Calculated properties

crystal  system  functional  remark  result
amorphous carbon-doped silicon oxide (SiCOH) with a methyl/Si molar ratio of one third (represented by Si₃₀C₁₀O₅₅H₃₀)  reaction Si-CH3 + HBr → Si-Br + CH4 of one molecule with one Si-CH3 bond, for one 1.84 Å Si–C bond selected for low product energy, attacked Si coordinated by 3 O and 1 C, leaving C by 3 H and 1 Si, at 111°, 111° and 111° to the breaking bond  transition-state theory on r²SCAN+rVV10  not checked against measurements; the glass is a bond-switching model; may be several orders of magnitude too high; no tunnelling or back reaction  log₁₀ k (k in s⁻¹, from the reactant complex, 25 °C) -23.4; log10 of the reaction rate per bond in s⁻¹ at 25 °C, in equilibrium with the gas at 1 bar -23.8
InGaZnO₄ in the amorphous state  reaction Ga-O + NH3 → Ga-NH2 + H-O of one molecule with one Ga-O bond, local environment of one typical 1.84 Å bond: 4 O around the attacked Ga, 2 Ga and 1 Zn around the leaving O, whose remaining bonds make 118° and 122° with that bond  transition-state theory on r²SCAN+rVV10  not checked against measurements; a learned potential made the glass; other bonds change too; may be several orders of magnitude too high; the search is unsure in glasses with a metal; includes the molecule's move from another atom, where it may react more easily; rough, as the saddle's unstable mode wasn't resolved; the attacked bond doesn't fully break; no tunnelling or back reaction  log₁₀ k (k in s⁻¹, from the reactant complex, 25 °C) -15.9
F migration toward the Al-terminated (110) face of Al₃Ti from below  subsurface (up to 2.15 Å deep) → surface, most stable site of each, for the weakest-bound F at 5.7 atoms/nm² (4/cell), others still adsorbed  BEEF-vdW + harmonic transition-state theory on rescaled rev-vdW-DF2 geometries and vibrations  not checked against measurements; a lower route may have been missed  decimal logarithm of the rate constant k in reciprocal seconds at 200 °C 0.1; decimal logarithm of the rate constant k in reciprocal seconds at 300 °C 2.3; decimal logarithm of the rate constant k in reciprocal seconds at 400 °C 3.8
densified amorphous SiO2  reaction Si-O + H2 → Si-H + H-O of one molecule with one Si-O bond, at one 1.65 Å bond picked for a low transition state, with the attacked Si bonded to 4 O, and the leaving O to 2 Si at an angle of 124° to the bond  transition-state theory on r²SCAN+rVV10  not checked against measurements; the glass is a bond-switching model; may be several orders of magnitude too high; no tunnelling or back reaction  log₁₀ k (k in s⁻¹, from the reactant complex, 25 °C) -11.8; log10 of the reaction rate per bond in s⁻¹ at 25 °C, in equilibrium with the gas at 1 bar -24.6
C migration at Mo(111) (toward the bulk)  C coverage 1.9 × 10¹⁴ cm⁻², on-surface → subsurface (to 2.15 Å depth), lowest-energy site for each  BEEF-vdW + harmonic transition-state theory on rescaled rev-vdW-DF2 geometries and vibrations  the same calculation in rev-vdW-DF2 missed its lab check  decimal logarithm of the rate constant k in reciprocal seconds at 200 °C -12.4; decimal logarithm of the rate constant k in reciprocal seconds at 300 °C -8.0; decimal logarithm of the rate constant k in reciprocal seconds at 400 °C -4.9
B migration at Cu(100) (toward the bulk)  B coverage 1.7 × 10¹⁴ cm⁻², on-surface → subsurface (to 2.15 Å depth), lowest-energy site for each  rev-vdW-DF2 + harmonic transition-state theory  not checked against measurements  decimal logarithm of the rate constant k in reciprocal seconds at 200 °C 7.5; decimal logarithm of the rate constant k in reciprocal seconds at 300 °C 8.5; decimal logarithm of the rate constant k in reciprocal seconds at 400 °C 9.1
boron out-diffusion at the Si-terminated MnP-type RhSi(011) surface  cell axes with b < a < c, 1.3 B/nm², from the most stable site within the top 2.15 Å out to the most stable site on the surface  BEEF-vdW + harmonic transition-state theory on rescaled rev-vdW-DF2 geometries and vibrations  not checked against measurements; metastable, as a structure with a displaced host atom lies lower  decimal logarithm of the rate constant k in reciprocal seconds at 200 °C 5.7; decimal logarithm of the rate constant k in reciprocal seconds at 300 °C 6.9; decimal logarithm of the rate constant k in reciprocal seconds at 400 °C 7.8
O out-diffusion at the stepped Rh(211) surface  O overlayer of areal density 5.6 nm⁻² (4 atoms per cell), most weakly held atom rising from its optimal site 2.15 to 4.3 Å beneath the surface to its optimal site no more than 2.15 Å beneath it, remainder left adsorbed  rev-vdW-DF2 + harmonic transition-state theory  not checked against measurements  decimal logarithm of the rate constant k in reciprocal seconds at 200 °C 1.2; decimal logarithm of the rate constant k in reciprocal seconds at 300 °C 3.3; decimal logarithm of the rate constant k in reciprocal seconds at 400 °C 4.8
outward diffusion of P at the Pd(111) surface  1.7 P atoms/nm², from its most stable site up to 2.15 Å deep to that on the surface  RPBE + harmonic transition-state theory on rescaled rev-vdW-DF2 geometries and vibrations  not checked against measurements  decimal logarithm of the rate constant k in reciprocal seconds at 200 °C 0.1; decimal logarithm of the rate constant k in reciprocal seconds at 300 °C 2.3; decimal logarithm of the rate constant k in reciprocal seconds at 400 °C 3.9
in-diffusion of P at Si/Ti-terminated C54-TiSi₂(131)  a < b < c convention, 1.4 P nm⁻², incorporation from the most stable surface site into the most stable subsurface site at depth ≤ 2.15 Å  RPBE + harmonic transition-state theory on rescaled rev-vdW-DF2 geometries and vibrations  not checked against measurements; the saddle leads to a state with a displaced host atom  decimal logarithm of the rate constant k in reciprocal seconds at 200 °C -28.9; decimal logarithm of the rate constant k in reciprocal seconds at 300 °C -21.7; decimal logarithm of the rate constant k in reciprocal seconds at 400 °C -16.6
carbon ingress at the Ni/Si-terminated (010) face of NiSi  b<a<c axes, C at 1.7 atoms per nm², from the minimum-energy site in the 0–2.15 Å depth range to the minimum-energy site in the 2.15–4.3 Å depth range  r²SCAN+rVV10 + harmonic transition-state theory on rescaled rev-vdW-DF2 geometries and vibrations  not checked against measurements; a host atom moved far off its site; the saddle leads to a state with a displaced host atom  decimal logarithm of the rate constant k in reciprocal seconds at 200 °C -6.5; decimal logarithm of the rate constant k in reciprocal seconds at 300 °C -3.2; decimal logarithm of the rate constant k in reciprocal seconds at 400 °C -0.8
in-diffusion of H at ferromagnetic Ni(111)  adsorbed hydrogen at 14.7 atoms/nm² (7 per cell), the least strongly bound atom going from its preferred site ≤2.15 Å deep on to the preferred site 2.15–4.3 Å deep, co-adsorbates left on the surface, classical hopping without tunneling  r²SCAN+rVV10 + harmonic transition-state theory on rescaled rev-vdW-DF2 geometries and vibrations  not checked against measurements  decimal logarithm of the rate constant k in reciprocal seconds at 200 °C 6.1; decimal logarithm of the rate constant k in reciprocal seconds at 300 °C 7.3; decimal logarithm of the rate constant k in reciprocal seconds at 400 °C 8.1
C diffusion into the Al-terminated γ-TiAl(110) surface  indices of the four-atom cell, 1.5 C atoms/nm², from its most stable site on the surface to that up to 2.15 Å deep  rev-vdW-DF2 + harmonic transition-state theory  not checked against measurements  decimal logarithm of the rate constant k in reciprocal seconds at 200 °C -0.2; decimal logarithm of the rate constant k in reciprocal seconds at 300 °C 2.1; decimal logarithm of the rate constant k in reciprocal seconds at 400 °C 3.8
Zn₂SiO₄ in the amorphous state  reaction Zn-O + H2 → Zn-H + H-O of one molecule with one Zn-O bond, one typical site with d(Zn–O) = 1.94 Å, CN(attacked Zn) = 4 O, CN(leaving O) = 1 Si + 2 Zn, angles at O = 101° and 134° to this bond  transition-state theory on r²SCAN+rVV10  not checked against measurements; a learned potential made the glass; other bonds change too; the search is unsure in glasses with a metal; reducing the cations instead may be far more favourable; no tunnelling or back reaction  log₁₀ k (k in s⁻¹, from the reactant complex, 400 °C) 2.7; log10 of the reaction rate per bond in s⁻¹ at 400 °C, in equilibrium with the gas at 1 bar -7.0; log₁₀ k (k in s⁻¹, from the reactant complex, 900 °C) 6.7; log10 of the reaction rate per bond in s⁻¹ at 900 °C, in equilibrium with the gas at 1 bar -1.2
inward diffusion of B at the Ni-terminated δ-Ni2Si(100) surface  axes b < a < c, 1.9 B atoms/nm², from its most stable site up to 2.15 Å deep to that 2.15 to 4.3 Å deep  BEEF-vdW + harmonic transition-state theory on rescaled rev-vdW-DF2 geometries and vibrations  not checked against measurements; a whole plane shifted sideways, so it may depend on the slab's size  decimal logarithm of the rate constant k in reciprocal seconds at 200 °C -9.1; decimal logarithm of the rate constant k in reciprocal seconds at 300 °C -5.3; decimal logarithm of the rate constant k in reciprocal seconds at 400 °C -2.6
Ta₂O₅ in the amorphous state  reaction Ta-O + CH3OH → Ta-OCH3 + H-O of one molecule with one Ta-O bond, for one representative 2.11 Å Ta–O bond, attacked Ta coordinated by 6 O, leaving O by 3 Ta, at 104° and 127° to the breaking bond  transition-state theory on r²SCAN+rVV10  not checked against measurements; a learned potential made the glass; other bonds change too; the search is unsure in glasses with a metal; the attacked bond doesn't fully break; no tunnelling or back reaction  log₁₀ k (k in s⁻¹, from the reactant complex, 400 °C) 8.6; log₁₀ k (k in s⁻¹, from the reactant complex, 900 °C) 10.6
a-SiOₓ (x = 1.75, Si₄₀O₇₀ model)  reaction Si-O + HBr → Si-Br + H-O of one molecule with one Si-O bond, at one Si–O bond taken as typical, 1.63 Å long and at 147° to the leaving atom's other bond, attacked Si coordinated to 3 O and 1 Si, leaving O to 2 Si  transition-state theory on r²SCAN+rVV10  not checked against measurements; the glass is a bond-switching model; may be several orders of magnitude too high; the attacked bond doesn't fully break; a higher saddle may lie on the way; no tunnelling or back reaction  log₁₀ k (k in s⁻¹, from the reactant complex, 25 °C) 1.3; log10 of the reaction rate per bond in s⁻¹ at 25 °C, in equilibrium with the gas at 1 bar -20.9
fluorine ingress at the Si/Ti-terminated (0001) face of Ti₅Si₃  F coverage 2.1 × 10¹⁴ cm⁻², on-surface → subsurface (to 2.15 Å depth), lowest-energy site for each  rev-vdW-DF2 + harmonic transition-state theory  not checked against measurements; not fully relaxed  decimal logarithm of the rate constant k in reciprocal seconds at 200 °C -8.0; decimal logarithm of the rate constant k in reciprocal seconds at 300 °C -4.4; decimal logarithm of the rate constant k in reciprocal seconds at 400 °C -1.8
Hf₂Si₂O₅N₂ in the amorphous state  reaction Si-N + HCl → Si-Cl + H-N of one molecule with one Si-N bond, one bond picked for low TS energy, r = 1.7 Å, attacked Si coordination: 3 O + 1 N, leaving N coordination: 2 Si + 2 Hf (88°, 121°, 142° to the bond)  transition-state theory on r²SCAN+rVV10  not checked against measurements; a learned potential made the glass; the search is unsure in glasses with a metal; the highest of 2 saddles; includes the molecule's move from another atom, where it may react more easily; the attacked bond doesn't fully break; no tunnelling or back reaction  log₁₀ k (k in s⁻¹, from the reactant complex, 400 °C) 8.8; log₁₀ k (k in s⁻¹, from the reactant complex, 900 °C) 10.5
GeS₂ in the amorphous state  reaction S-S + NH3 → S-NH2 + H-S of one molecule with one S-S bond, at a representative 2.02 Å bond whose attacked S binds 1 S and 1 Ge and whose leaving S binds 1 S and 1 Ge at 105° to the bond  transition-state theory on r²SCAN+rVV10  not checked against measurements; a learned potential made the glass; may be several orders of magnitude too high; the highest of 2 saddles; no tunnelling or back reaction  log₁₀ k (k in s⁻¹, from the reactant complex, 25 °C) -31.5; log10 of the reaction rate per bond in s⁻¹ at 25 °C, in equilibrium with the gas at 1 bar -32.6
GeSe in the amorphous state  reaction Ge-Se + HCl → Ge-Cl + H-Se of one molecule with one Ge-Se bond, at a typical Ge–Se–Ge linkage of 98°, breaking bond 2.4 Å, target Ge bonded to 4 Se, leaving Se to 2 Ge  transition-state theory on r²SCAN+rVV10  not checked against measurements; a learned potential made the glass; may be several orders of magnitude too high; the highest of 2 saddles; rough, as the saddle's unstable mode wasn't resolved; a higher saddle may lie on the way; no tunnelling or back reaction  log₁₀ k (k in s⁻¹, from the reactant complex, 25 °C) -0.6; log10 of the reaction rate per bond in s⁻¹ at 25 °C, in equilibrium with the gas at 1 bar -10.5
S migration at Ti(0001) (toward the bulk)  sulfur at 1.9 atoms per nm², moving from its lowest energy minimum at depths up to 2.15 Å to its lowest at depths of 2.15 to 4.3 Å  r²SCAN+rVV10 + harmonic transition-state theory on rescaled rev-vdW-DF2 geometries and vibrations  not checked against measurements; magnetic, but relaxed without spin  decimal logarithm of the rate constant k in reciprocal seconds at 200 °C -4.1; decimal logarithm of the rate constant k in reciprocal seconds at 300 °C -1.2; decimal logarithm of the rate constant k in reciprocal seconds at 400 °C 0.9
organosilicate glass (SiCOH) with CH2 as a quarter of its bridges (modelled as Si32C16O48H32)  reaction Si-C + HBr → Si-Br + H-C of one molecule with one Si-C bond, at one 1.84 Å bond picked as typical, with the attacked Si bonded to 3 O and 1 C, and the leaving C to 2 H and 2 Si at angles of 110°, 110° and 110° to the bond  transition-state theory on r²SCAN+rVV10  not checked against measurements; the glass is a bond-switching model; may be several orders of magnitude too high; no tunnelling or back reaction  log₁₀ k (k in s⁻¹, from the reactant complex, 25 °C) -26.1; log10 of the reaction rate per bond in s⁻¹ at 25 °C, in equilibrium with the gas at 1 bar -26.2
B diffusion in θ-CuAl₂ toward the Al-terminated (001) surface  1.4 B/nm², most stable site at 2.15–5 Å depth → most stable site at depth ≤ 2.15 Å  BEEF-vdW + harmonic transition-state theory on rescaled rev-vdW-DF2 geometries and vibrations  not checked against measurements  decimal logarithm of the rate constant k in reciprocal seconds at 200 °C 7.1; decimal logarithm of the rate constant k in reciprocal seconds at 300 °C 8.2; decimal logarithm of the rate constant k in reciprocal seconds at 400 °C 8.9